DFT results

Pt4Ni5 (C2/m) by SevenNet-l3i5 (machine-learned potential) => VRH shear modulus G 67.80 GPa, aggregate Young's modulus Y (VRH) 184.6 GPa, ν_VRH 0.362, aggregate compressional wave velocity VP 4.563 km/s, polycrystalline transverse sound velocity 2.125 km/s, Debye temperature from elastic constants 301.5 K
NaBa2O6At (Fm-3m, no. 225) by GGA-PBEsol => VRH shear modulus G 47.78 GPa, aggregate Young's modulus Y (VRH) 119.7 GPa, C11 154.7 GPa, C12 43.36 GPa, C44 43.14 GPa, ν_VRH 0.252
Mn5ZnGa2 (I4/mmm) by r²SCAN (remark: doubtful) => VRH shear modulus G 56.51 GPa, aggregate Young's modulus Y (VRH) 139.4 GPa, C11 143.5 GPa, C12 54.69 GPa, C13 69.07 GPa, C33 114.0 GPa
ordered Al0.75Ga0.25Sb0.75As0.25 (R3m, no. 160) by GGA-PBEsol => VRH shear modulus G 31.47 GPa, aggregate Young's modulus Y (VRH) 79.74 GPa, maximum zone-centre vibrational frequency of the computational cell 338.2 cm⁻¹, excess enthalpy over a mechanical mixture of P-43m Al3GaSb4 and P-43m Al3GaAs4 22.54 meV atom⁻¹, ν_VRH 0.267, Vickers hardness (empirical model) 4.752 GPa
Ag4GeSb3Te8 (R-3m, no. 166) by MACE-MPA-0 (machine-learned potential) => VRH shear modulus G 16.88 GPa, aggregate Young's modulus Y (VRH) 45.04 GPa, C11 71.76 GPa, C12 32.35 GPa, C13 34.58 GPa, C33 61.44 GPa
Rb2Li4Ac2BiSb3 (Cm, no. 8) by SevenNet-l3i5 (machine-learned potential) => VRH shear modulus G 6.32 GPa, aggregate Young's modulus Y (VRH) 16.62 GPa, maximum zone-centre vibrational frequency of the computational cell 308.4 cm⁻¹, excess enthalpy over a mechanical mixture of P-3m1 RbLi2AcBi2 and P-3m1 RbLi2AcSb2 2.439 meV atom⁻¹, ν_VRH 0.316, aggregate compressional wave velocity VP 2.153 km/s
Ti4Co2Al5 (P2/m, no. 10) by EAM (force field) (remark: doubtful: it relaxed to a cell whose proportions differ from the given one's by over 8%) => VRH shear modulus G 27.46 GPa, aggregate Young's modulus Y (VRH) 71.98 GPa, ν_VRH 0.310, aggregate compressional wave velocity VP 4.970 km/s, polycrystalline transverse sound velocity 2.605 km/s, Debye temperature from elastic constants 340.3 K
MnCd6 (Cmcm, no. 63) by PET-OMat-S (machine-learned potential) => VRH shear modulus G 18.38 GPa, aggregate Young's modulus Y (VRH) 49.81 GPa, maximum zone-centre vibrational frequency of the computational cell 194.3 cm⁻¹, ν_VRH 0.355, aggregate compressional wave velocity VP 3.158 km/s, polycrystalline transverse sound velocity 1.498 km/s
Ba3Pd2Ge4 (C2/m, no. 12) by MACE-MPA-0 (machine-learned potential) => VRH shear modulus G 21.11 GPa, aggregate Young's modulus Y (VRH) 54.79 GPa, ν_VRH 0.298, aggregate compressional wave velocity VP 3.482 km/s, polycrystalline transverse sound velocity 1.869 km/s, Debye temperature from elastic constants 204.7 K
ordered RaI0.5Br3.5 (P1, no. 1) by PET-MAD-S 1.6 (machine-learned potential) => VRH shear modulus G 7.02 GPa, aggregate Young's modulus Y (VRH) 18.01 GPa, maximum zone-centre vibrational frequency of the computational cell 202.6 cm⁻¹, ν_VRH 0.282, aggregate compressional wave velocity VP 2.116 km/s, polycrystalline transverse sound velocity 1.167 km/s
ordered Cd0.4Hg0.4Zn0.2S (Cm, no. 8) by PET-OMAD-S (machine-learned potential) => VRH shear modulus G 18.69 GPa, aggregate Young's modulus Y (VRH) 50.95 GPa, ν_VRH 0.363, aggregate compressional wave velocity VP 3.817 km/s, polycrystalline transverse sound velocity 1.770 km/s, Debye temperature from elastic constants 206.6 K
TaW3Mo2 (P4/mmm, no. 123) by MACE-MPA-0 (machine-learned potential) => VRH shear modulus G 131.7 GPa, aggregate Young's modulus Y (VRH) 349.2 GPa, C11 562.4 GPa, C12 212.4 GPa, C13 225.1 GPa, C33 565.6 GPa
Ru3OsTe4Se4 (C2/m) by PET-MAD-S 1.6 (machine-learned potential) => VRH shear modulus G 74.67 GPa, aggregate Young's modulus Y (VRH) 183.1 GPa, maximum zone-centre vibrational frequency of the computational cell 254.3 cm⁻¹, excess enthalpy over a mechanical mixture of P2/m OsTeSe and P2/m RuTeSe -0.165 meV atom⁻¹, ν_VRH 0.226, aggregate compressional wave velocity VP 4.933 km/s
Zn2MgCdS3Se (Pm) by GGA-PBEsol => VRH shear modulus G 23.12 GPa, aggregate Young's modulus Y (VRH) 62.05 GPa, maximum zone-centre vibrational frequency of the computational cell 359.1 cm⁻¹, excess enthalpy over a mechanical mixture of Pmm2 Zn2Cd2S3Se and Pmm2 Zn2Mg2S3Se -0.425 meV atom⁻¹, ν_VRH 0.342, aggregate compressional wave velocity VP 4.813 km/s
PtPdTe3S (P3m1, no. 156) by rVV10 => VRH shear modulus G 24.59 GPa, aggregate Young's modulus Y (VRH) 64.56 GPa, C11 123.7 GPa, C12 49.15 GPa, C13 37.87 GPa, C33 59.73 GPa
YGeS (P4/nmm, no. 129) by PET-OMAD-S (machine-learned potential) => VRH shear modulus G 53.48 GPa, aggregate Young's modulus Y (VRH) 132.0 GPa, C11 169.8 GPa, C12 64.18 GPa, C13 39.19 GPa, C33 131.2 GPa
AgCu9 (P4/mmm, no. 123) by PET-OMAD-S (machine-learned potential) => VRH shear modulus G 47.92 GPa, aggregate Young's modulus Y (VRH) 129.7 GPa, C11 220.9 GPa, C12 86.95 GPa, C13 135.8 GPa, C33 165.7 GPa
Pd5Ni (P4/mmm) by EAM (force field) => VRH shear modulus G 49.39 GPa, aggregate Young's modulus Y (VRH) 135.8 GPa, C11 263.8 GPa, C12 121.7 GPa, C13 162.9 GPa, C33 209.4 GPa
HgPb3Te4 (Pm-3m, no. 221) by PET-OMat-S (machine-learned potential) => VRH shear modulus G 16.89 GPa, aggregate Young's modulus Y (VRH) 44.17 GPa, maximum zone-centre vibrational frequency of the computational cell 72.35 cm⁻¹, ν_VRH 0.307, aggregate compressional wave velocity VP 2.732 km/s, polycrystalline transverse sound velocity 1.441 km/s
Co4Al5Si (C2/m) by PET-OMat-S (machine-learned potential) => VRH shear modulus G 79.57 GPa, aggregate Young's modulus Y (VRH) 201.8 GPa, ν_VRH 0.268, aggregate compressional wave velocity VP 7.105 km/s, polycrystalline transverse sound velocity 4.000 km/s, Debye temperature from elastic constants 559.0 K
Li2HgBr4 (I-4, no. 82) by PET-OMat-S (machine-learned potential) => VRH shear modulus G 5.06 GPa, aggregate Young's modulus Y (VRH) 13.16 GPa, C11 15.01 GPa, C12 10.07 GPa, C13 8.57 GPa, C33 14.66 GPa
ordered Ga0.75Al0.25P0.5Sb0.125As0.375 (Cm, no. 8) by PET-OMat-S (machine-learned potential) => VRH shear modulus G 40.63 GPa, aggregate Young's modulus Y (VRH) 100.8 GPa, maximum zone-centre vibrational frequency of the computational cell 402.8 cm⁻¹, excess enthalpy over a mechanical mixture of Pm Ga3AlP2Sb2 and Pm Ga3AlP2As2 10.38 meV atom⁻¹, ν_VRH 0.240, Vickers hardness (empirical model) 6.135 GPa
MgLa2Zn4Si3 (P-4m2, no. 115) by MACE-MPA-0 (machine-learned potential) => VRH shear modulus G 42.39 GPa, aggregate Young's modulus Y (VRH) 106.7 GPa, C11 119.2 GPa, C12 44.77 GPa, C13 53.93 GPa, C33 117.6 GPa
Sn3PbO8 (Pm, no. 6) by MACE-MPA-0 (machine-learned potential) (remark: doubtful: it relaxed to a cell whose proportions differ from the given one's by over 8%) => VRH shear modulus G 39.28 GPa, aggregate Young's modulus Y (VRH) 95.97 GPa, maximum zone-centre vibrational frequency of the computational cell 593.7 cm⁻¹, excess enthalpy over a mechanical mixture of Pnma PbO2 and Pnma SnO2 8.352 meV atom⁻¹, ν_VRH 0.221, aggregate compressional wave velocity VP 3.875 km/s